Simulation summary

## In2N7Sc3Y2 (R3m, no. 160)
PET-OMat-S+D3(BJ) (machine-learned potential) results
E_f: -1.4 eV per atom

## SnSi3CGe3 (Cm)
DFT-LDA results
remark: doubtful: it includes the strain energy of another functional's geometry
E_f: 0.2 eV per atom

## lithium bromide (F-43m, no. 216)
PBE+D3(BJ) results
E_f: -1.8 eV per atom
observed: LiBr (NaCl type, Fm-3m): formation enthalpy = -83.9 kcal/mol (298 K)

## KTlAl2F8 (Cmmm)
PET-MAD-S 1.6+D3(BJ) (machine-learned potential) results
E_f: -3.5 eV per atom

## Co4Ga13P4 (F-43m, no. 216)
GGA-PBE results
E_f: -0.1 eV per atom

## Sn2Pb3SSe4 (Cm)
MACE-MPA-0 (machine-learned potential) results
E_f: -0.5 eV per atom

## strontium zirconium oxide (Cmcm, no. 63)
GGA-PBE results
E_f: -3.4 eV per atom
observed: SrZrO3 (Pnma): formation enthalpy = -1767.3 kJ/mol (298 K)

## InLi (Pm-3m, no. 221)
LAK results
remark: doubtful: it includes the strain energy of another functional's geometry
E_f: -0.3 eV per atom

## AlIn2N4Sc (C2/m, no. 12)
r2SCAN meta-GGA results
E_f: -0.7 eV per atom

## MgSe2Zn (P-4m2, no. 115)
MACE-MPA-0+D3(BJ) (machine-learned potential) results
E_f: -1.0 eV per atom

## CaSc2Si2 (P4mm)
GGA-PBE results
E_f: -0.3 eV per atom

## Sc4PO4Cl (C2/m)
GGA-PBE results
E_f: -2.8 eV per atom

## In2AlSb3 (Cm), Cm order with 39% unlike pairs
rev-vdW-DF2 results
E_f: -0.1 eV per atom

## BiSbSe3 (R3m), R3m order with 50% unlike pairs
r²SCAN+D4 results
remark: doubtful: it includes the strain energy of another functional's geometry
E_f: -0.4 eV per atom

## HfNbN2 (P-3m1)
LAK results
remark: doubtful: it includes the strain energy of another functional's geometry
E_f: -1.5 eV per atom

## GeIrRuSi (P4mm, no. 99)
LAK results
E_f: -0.2 eV per atom